We ran DFT (r2SCAN) on Zn2GeO4 (Cmc21) and found that its formation energy from the elements is -1.6 eV per atom.
When Ga4As3Sb (Amm2) is calculated with DFT (LDA) (remark: doubtful: it includes the strain energy of another functional's geometry), the formation energy from the elements is -0.2 eV per atom.
We ran DFT-PBEsol on PdCu5 (P-62m) and found that its formation energy from the elements is 0.0 eV per atom.
We ran r2SCAN+SOC on Ti2Ge (P4/nmm) and found that its formation energy from the elements is -0.6 eV per atom.
When CaPtSn (P4/nmm) is calculated with DFT (r2SCAN), the formation energy from the elements is -0.8 eV per atom.
When CaYPt2 (P4/mmm) is calculated with rSCAN (remark: doubtful: it includes the strain energy of another functional's geometry), the formation energy from the elements is -1.2 eV per atom.
We ran SevenNet-0 (machine-learned potential) on HfPt8 (I4/mmm) and found that its formation energy from the elements is -0.5 eV per atom.
We ran r2SCAN+SOC on Y2PdSn3 (Cm) and found that its formation energy from the elements is -0.7 eV per atom.
When ordered Ga1.5Al0.5PBi (P3m1) is calculated with r2SCAN+rVV10 (remark: doubtful: it includes the strain energy of another functional's geometry), the formation energy from the elements is -0.1 eV per atom.
We ran DFT-PBEsol on Zn6SeO5 (P31m) and found that its formation energy from the elements is -1.3 eV per atom.
When AgRhS2 (P3m1) is calculated with SCAN, the formation energy from the elements is -0.4 eV per atom.
We ran DFT (r2SCAN) on ordered PbSe0.8Te0.2 (R3m) and found that its formation energy from the elements is -0.5 eV per atom.
We ran SCAN on Ti3MoC2N2 (P4mm) and found that its formation energy from the elements is -1.2 eV per atom.
We ran RPA@r2SCAN on YAuSi (P-6m2) (remark: doubtful: it includes the strain energy of another functional's geometry) and found that its formation energy from the elements is -0.8 eV per atom.
We ran SevenNet-l3i5+D3(BJ) (machine-learned potential) on Y2SeO5 (Aem2) and found that its formation energy from the elements is -2.6 eV per atom.
We ran AM05 on ZrTaRu2 (Fm-3m) and found that its formation energy from the elements is -0.4 eV per atom.